DFT results

Formula  Space group  Functional  Remark  Result
CaHfO3  No. 161  DFT-r2SCAN  -  κ_lat along the a axis at 300 K from the phonon Boltzmann equation in r2SCAN 8.26 W/m·K; κph(300 K) parallel to b from the Peierls–Boltzmann equation at the r²SCAN level 8.26 W/m·K; r2SCAN BTE lattice thermal conductivity along c at 300 K 8.46 W/m·K; mean free path above which phonons carry half of the heat at 300 K (Boltzmann transport, r²SCAN) 61.2 nm; mean κ_lat at 300 K with no phonon–isotope scattering (r2SCAN phonon BTE) 8.36 W/m·K; 4-phonon to total scattering rate ratio for heat-carrying modes (phonon BTE, r2SCAN, 300 K) 4.0 %
ReTe2  No. 2  r²SCAN+rVV10  -  κ_lat along the a axis at 300 K from the phonon Boltzmann equation in r2SCAN 22.66 W/m·K; κph(300 K) parallel to b from the Peierls–Boltzmann equation at the r²SCAN level 20.57 W/m·K; r2SCAN BTE lattice thermal conductivity along c at 300 K 3.90 W/m·K; mean free path above which phonons carry half of the heat at 300 K (Boltzmann transport, r²SCAN) 128.3 nm; mean κ_lat at 300 K with no phonon–isotope scattering (r2SCAN phonon BTE) 15.60 W/m·K; 4-phonon to total scattering rate ratio for heat-carrying modes (phonon BTE, r2SCAN, 300 K) 2.0 %
Cs4Mg3Br4Cl6  I4/mmm  DFT-r2SCAN  -  κ_lat along the a axis at 300 K from the phonon Boltzmann equation in r2SCAN 1.45 W/m·K; κph(300 K) parallel to b from the Peierls–Boltzmann equation at the r²SCAN level 1.45 W/m·K; r2SCAN BTE lattice thermal conductivity along c at 300 K 0.51 W/m·K; mean free path above which phonons carry half of the heat at 300 K (Boltzmann transport, r²SCAN) 5.8 nm; mean κ_lat at 300 K with no phonon–isotope scattering (r2SCAN phonon BTE) 1.14 W/m·K; 4-phonon to total scattering rate ratio for heat-carrying modes (phonon BTE, r2SCAN, 300 K) 13.6 %
BeCdGe2P4  I-4  DFT-r2SCAN  -  κ_lat along the a axis at 300 K from the phonon Boltzmann equation in r2SCAN 21.45 W/m·K; κph(300 K) parallel to b from the Peierls–Boltzmann equation at the r²SCAN level 21.45 W/m·K; r2SCAN BTE lattice thermal conductivity along c at 300 K 17.59 W/m·K; mean free path above which phonons carry half of the heat at 300 K (Boltzmann transport, r²SCAN) 398.9 nm; mean κ_lat at 300 K with no phonon–isotope scattering (r2SCAN phonon BTE) 21.83 W/m·K; 4-phonon to total scattering rate ratio for heat-carrying modes (phonon BTE, r2SCAN, 300 K) 6.4 %
In4AsP3  No. 121  r²SCAN+rVV10  -  κ_lat along the a axis at 300 K from the phonon Boltzmann equation in r2SCAN 36.02 W/m·K; κph(300 K) parallel to b from the Peierls–Boltzmann equation at the r²SCAN level 36.02 W/m·K; r2SCAN BTE lattice thermal conductivity along c at 300 K 29.67 W/m·K; mean free path above which phonons carry half of the heat at 300 K (Boltzmann transport, r²SCAN) 728.8 nm; mean κ_lat at 300 K with no phonon–isotope scattering (r2SCAN phonon BTE) 34.02 W/m·K; 4-phonon to total scattering rate ratio for heat-carrying modes (phonon BTE, r2SCAN, 300 K) 25.8 %
Al2BiP  No. 122  r²SCAN+rVV10  -  κ_lat along the a axis at 300 K from the phonon Boltzmann equation in r2SCAN 24.13 W/m·K; κph(300 K) parallel to b from the Peierls–Boltzmann equation at the r²SCAN level 24.13 W/m·K; r2SCAN BTE lattice thermal conductivity along c at 300 K 20.27 W/m·K; mean free path above which phonons carry half of the heat at 300 K (Boltzmann transport, r²SCAN) 748.4 nm; mean κ_lat at 300 K with no phonon–isotope scattering (r2SCAN phonon BTE) 22.84 W/m·K; 4-phonon to total scattering rate ratio for heat-carrying modes (phonon BTE, r2SCAN, 300 K) 9.7 %
CdGa2SnP4  Pc  r²SCAN+rVV10  -  κ_lat along the a axis at 300 K from the phonon Boltzmann equation in r2SCAN 25.45 W/m·K; κph(300 K) parallel to b from the Peierls–Boltzmann equation at the r²SCAN level 21.97 W/m·K; r2SCAN BTE lattice thermal conductivity along c at 300 K 22.91 W/m·K; mean free path above which phonons carry half of the heat at 300 K (Boltzmann transport, r²SCAN) 461.8 nm; mean κ_lat at 300 K with no phonon–isotope scattering (r2SCAN phonon BTE) 24.99 W/m·K; 4-phonon to total scattering rate ratio for heat-carrying modes (phonon BTE, r2SCAN, 300 K) 14.1 %
HgZnSeS  No. 160  r²SCAN+rVV10  -  κ_lat along the a axis at 300 K from the phonon Boltzmann equation in r2SCAN 2.06 W/m·K; κph(300 K) parallel to b from the Peierls–Boltzmann equation at the r²SCAN level 2.06 W/m·K; r2SCAN BTE lattice thermal conductivity along c at 300 K 0.98 W/m·K; mean free path above which phonons carry half of the heat at 300 K (Boltzmann transport, r²SCAN) 11.1 nm; mean κ_lat at 300 K with no phonon–isotope scattering (r2SCAN phonon BTE) 1.73 W/m·K; 4-phonon to total scattering rate ratio for heat-carrying modes (phonon BTE, r2SCAN, 300 K) 35.8 %
As2SeS2  No. 14  r²SCAN+rVV10  -  κ_lat along the a axis at 300 K from the phonon Boltzmann equation in r2SCAN 0.83 W/m·K; κph(300 K) parallel to b from the Peierls–Boltzmann equation at the r²SCAN level 1.33 W/m·K; r2SCAN BTE lattice thermal conductivity along c at 300 K 2.31 W/m·K; mean free path above which phonons carry half of the heat at 300 K (Boltzmann transport, r²SCAN) 27.4 nm; mean κ_lat at 300 K with no phonon–isotope scattering (r2SCAN phonon BTE) 1.46 W/m·K; 4-phonon to total scattering rate ratio for heat-carrying modes (phonon BTE, r2SCAN, 300 K) 9.8 %
Mg14CdZnO16  No. 123  DFT-r2SCAN  -  κ_lat along the a axis at 300 K from the phonon Boltzmann equation in r2SCAN 15.61 W/m·K; κph(300 K) parallel to b from the Peierls–Boltzmann equation at the r²SCAN level 15.61 W/m·K; r2SCAN BTE lattice thermal conductivity along c at 300 K 16.05 W/m·K; mean free path above which phonons carry half of the heat at 300 K (Boltzmann transport, r²SCAN) 163.2 nm; mean κ_lat at 300 K with no phonon–isotope scattering (r2SCAN phonon BTE) 16.25 W/m·K; 4-phonon to total scattering rate ratio for heat-carrying modes (phonon BTE, r2SCAN, 300 K) 4.3 %
AgCuB2Se4  No. 17  DFT-r2SCAN  -  κ_lat along the a axis at 300 K from the phonon Boltzmann equation in r2SCAN 0.94 W/m·K; κph(300 K) parallel to b from the Peierls–Boltzmann equation at the r²SCAN level 0.90 W/m·K; r2SCAN BTE lattice thermal conductivity along c at 300 K 1.02 W/m·K; mean free path above which phonons carry half of the heat at 300 K (Boltzmann transport, r²SCAN) 14.5 nm; mean κ_lat at 300 K with no phonon–isotope scattering (r2SCAN phonon BTE) 0.98 W/m·K; 4-phonon to total scattering rate ratio for heat-carrying modes (phonon BTE, r2SCAN, 300 K) 18.2 %
NiPtS2Cl2  No. 10  r²SCAN+rVV10  without scattering by spins  κ_lat along the a axis at 300 K from the phonon Boltzmann equation in r2SCAN 20.00 W/m·K; κph(300 K) parallel to b from the Peierls–Boltzmann equation at the r²SCAN level 24.05 W/m·K; r2SCAN BTE lattice thermal conductivity along c at 300 K 1.18 W/m·K; mean κ_lat at 300 K with no phonon–isotope scattering (r2SCAN phonon BTE) 15.37 W/m·K; lattice thermal conductivity along the most conductive direction at 300 K (dispersion-corrected r2SCAN) 24.1 W/m·K
Li2CuVS4  No. 16  DFT-r2SCAN  -  κ_lat along the a axis at 300 K from the phonon Boltzmann equation in r2SCAN 2.11 W/m·K; κph(300 K) parallel to b from the Peierls–Boltzmann equation at the r²SCAN level 1.99 W/m·K; r2SCAN BTE lattice thermal conductivity along c at 300 K 9.48 W/m·K; mean free path above which phonons carry half of the heat at 300 K (Boltzmann transport, r²SCAN) 35.5 nm; mean κ_lat at 300 K with no phonon–isotope scattering (r2SCAN phonon BTE) 4.56 W/m·K; 4-phonon to total scattering rate ratio for heat-carrying modes (phonon BTE, r2SCAN, 300 K) 25.5 %
orthorhombic BeSiN2  No. 33  DFT-r2SCAN  -  κ_lat along the a axis at 300 K from the phonon Boltzmann equation in r2SCAN 150.31 W/m·K; κph(300 K) parallel to b from the Peierls–Boltzmann equation at the r²SCAN level 144.57 W/m·K; r2SCAN BTE lattice thermal conductivity along c at 300 K 152.57 W/m·K; mean free path above which phonons carry half of the heat at 300 K (Boltzmann transport, r²SCAN) 205.0 nm; mean κ_lat at 300 K with no phonon–isotope scattering (r2SCAN phonon BTE) 154.75 W/m·K; 4-phonon to total scattering rate ratio for heat-carrying modes (phonon BTE, r2SCAN, 300 K) 1.8 %
Y2Bi2O7  No. 4  DFT-r2SCAN  -  κ_lat along the a axis at 300 K from the phonon Boltzmann equation in r2SCAN 1.02 W/m·K; κph(300 K) parallel to b from the Peierls–Boltzmann equation at the r²SCAN level 1.15 W/m·K; r2SCAN BTE lattice thermal conductivity along c at 300 K 0.95 W/m·K; mean free path above which phonons carry half of the heat at 300 K (Boltzmann transport, r²SCAN) 8.3 nm; mean κ_lat at 300 K with no phonon–isotope scattering (r2SCAN phonon BTE) 1.04 W/m·K; 4-phonon to total scattering rate ratio for heat-carrying modes (phonon BTE, r2SCAN, 300 K) 18.9 %
trigonal YOF  -  DFT-r2SCAN  -  κ_lat along the a axis at 300 K from the phonon Boltzmann equation in r2SCAN 8.44 W/m·K; κph(300 K) parallel to b from the Peierls–Boltzmann equation at the r²SCAN level 8.44 W/m·K; r2SCAN BTE lattice thermal conductivity along c at 300 K 5.85 W/m·K; mean free path above which phonons carry half of the heat at 300 K (Boltzmann transport, r²SCAN) 20.3 nm; mean κ_lat at 300 K with no phonon–isotope scattering (r2SCAN phonon BTE) 7.58 W/m·K; 4-phonon to total scattering rate ratio for heat-carrying modes (phonon BTE, r2SCAN, 300 K) 5.6 %
Ba4ZrO6  R-3c  DFT-r2SCAN  -  κ_lat along the a axis at 300 K from the phonon Boltzmann equation in r2SCAN 1.76 W/m·K; κph(300 K) parallel to b from the Peierls–Boltzmann equation at the r²SCAN level 1.76 W/m·K; r2SCAN BTE lattice thermal conductivity along c at 300 K 2.69 W/m·K; mean free path above which phonons carry half of the heat at 300 K (Boltzmann transport, r²SCAN) 12.2 nm; mean κ_lat at 300 K with no phonon–isotope scattering (r2SCAN phonon BTE) 2.07 W/m·K; 4-phonon to total scattering rate ratio for heat-carrying modes (phonon BTE, r2SCAN, 300 K) 10.0 %
YIr2O6  No. 162  DFT-r2SCAN  without scattering by spins  κ_lat along the a axis at 300 K from the phonon Boltzmann equation in r2SCAN 11.29 W/m·K; κph(300 K) parallel to b from the Peierls–Boltzmann equation at the r²SCAN level 11.29 W/m·K; r2SCAN BTE lattice thermal conductivity along c at 300 K 7.09 W/m·K; mean κ_lat at 300 K with no phonon–isotope scattering (r2SCAN phonon BTE) 9.92 W/m·K; phonon thermal conductivity κph in the direction where it is highest, from the Boltzmann equation with r2SCAN at 300 K 11.29 W/m·K
Sr4Dy4AgCu2AuTe6Se6  Pm  r²SCAN+rVV10  -  κ_lat along the a axis at 300 K from the phonon Boltzmann equation in r2SCAN 0.41 W/m·K; κph(300 K) parallel to b from the Peierls–Boltzmann equation at the r²SCAN level 0.98 W/m·K; r2SCAN BTE lattice thermal conductivity along c at 300 K 0.70 W/m·K; mean free path above which phonons carry half of the heat at 300 K (Boltzmann transport, r²SCAN) 22.8 nm; mean κ_lat at 300 K with no phonon–isotope scattering (r2SCAN phonon BTE) 0.70 W/m·K; phonon thermal conductivity κph in the direction where it is highest, from the Boltzmann equation with r2SCAN at 300 K 0.98 W/m·K
defect chalcopyrite CdGa2Te4  -  r²SCAN+rVV10  -  κ_lat along the a axis at 300 K from the phonon Boltzmann equation in r2SCAN 3.32 W/m·K; κph(300 K) parallel to b from the Peierls–Boltzmann equation at the r²SCAN level 3.32 W/m·K; r2SCAN BTE lattice thermal conductivity along c at 300 K 3.84 W/m·K; mean free path above which phonons carry half of the heat at 300 K (Boltzmann transport, r²SCAN) 76.8 nm; mean κ_lat at 300 K with no phonon–isotope scattering (r2SCAN phonon BTE) 3.55 W/m·K; 4-phonon to total scattering rate ratio for heat-carrying modes (phonon BTE, r2SCAN, 300 K) 10.1 %
Hg3ZnS4  Pmn21  r²SCAN+rVV10  -  κ_lat along the a axis at 300 K from the phonon Boltzmann equation in r2SCAN 0.57 W/m·K; κph(300 K) parallel to b from the Peierls–Boltzmann equation at the r²SCAN level 0.50 W/m·K; r2SCAN BTE lattice thermal conductivity along c at 300 K 0.55 W/m·K; mean free path above which phonons carry half of the heat at 300 K (Boltzmann transport, r²SCAN) 16.0 nm; mean κ_lat at 300 K with no phonon–isotope scattering (r2SCAN phonon BTE) 0.54 W/m·K; 4-phonon to total scattering rate ratio for heat-carrying modes (phonon BTE, r2SCAN, 300 K) 38.0 %
SmMnSbO  No. 129  DFT-r2SCAN  without scattering by spins  κ_lat along the a axis at 300 K from the phonon Boltzmann equation in r2SCAN 7.33 W/m·K; κph(300 K) parallel to b from the Peierls–Boltzmann equation at the r²SCAN level 7.33 W/m·K; r2SCAN BTE lattice thermal conductivity along c at 300 K 2.90 W/m·K; mean κ_lat at 300 K with no phonon–isotope scattering (r2SCAN phonon BTE) 5.93 W/m·K; phonon thermal conductivity κph in the direction where it is highest, from the Boltzmann equation with r2SCAN at 300 K 7.33 W/m·K
Cu2HgSiTe4  No. 82  DFT-r2SCAN  -  κ_lat along the a axis at 300 K from the phonon Boltzmann equation in r2SCAN 1.94 W/m·K; κph(300 K) parallel to b from the Peierls–Boltzmann equation at the r²SCAN level 1.94 W/m·K; r2SCAN BTE lattice thermal conductivity along c at 300 K 1.64 W/m·K; mean free path above which phonons carry half of the heat at 300 K (Boltzmann transport, r²SCAN) 99.5 nm; mean κ_lat at 300 K with no phonon–isotope scattering (r2SCAN phonon BTE) 1.86 W/m·K; 4-phonon to total scattering rate ratio for heat-carrying modes (phonon BTE, r2SCAN, 300 K) 17.7 %
HfZr7O12S4  No. 4  DFT-r2SCAN  -  κ_lat along the a axis at 300 K from the phonon Boltzmann equation in r2SCAN 4.17 W/m·K; κph(300 K) parallel to b from the Peierls–Boltzmann equation at the r²SCAN level 7.95 W/m·K; r2SCAN BTE lattice thermal conductivity along c at 300 K 7.13 W/m·K; mean free path above which phonons carry half of the heat at 300 K (Boltzmann transport, r²SCAN) 32.6 nm; mean κ_lat at 300 K with no phonon–isotope scattering (r2SCAN phonon BTE) 6.48 W/m·K; 4-phonon to total scattering rate ratio for heat-carrying modes (phonon BTE, r2SCAN, 300 K) 2.7 %